DFT results

Task: estimate the r2SCANh result for InAl3N4 (P3m1) (+3% uniaxial strain along [0001], other dimensions held).
Answer: calculated smallest direct gap 2.200 eV

Task: estimate the PBEsol result for LaPtSi3 (I4mm) (on the lattice of LaPtGe3) (remark: without LO-TO splitting).
Answer: ω_max(Γ) 332 cm⁻¹

Q: What does PBEsol+SOC give for Ba1 Cu1 In3 (Pm-3m, No. 221)?
A: The DOS near EF (about ±0.2 eV) is 0.685 states/eV per atom.

Task: estimate the LDA result for Al1 Ga3 N2 P2 (Amm2, No. 38) (remark: doubtful: it includes the strain energy of another functional's geometry).
Answer: enthalpy of formation -0.49 eV/atom

Task: estimate the AM05 result for CsRbLi2Se2 (P4mm).
Answer: electron effective mass 0.27 m_e

Q: What does PET-OMAD-S (machine-learned potential) give for As1 B1 In1 P1 (P3m1, No. 156) (remark: without LO-TO splitting)?
A: The ω_max(Γ) is 694 cm⁻¹.

Q: What does r²SCAN give for Pb3Sn2SeTe4 (I4mm)?
A: The calculated electronic band gap is 0.42 eV.

Q: What does HSE06 give for Ba1 O6 Sr1 Zr2 (Imm2, No. 44)?
A: The calculated electronic band gap is 5.04 eV.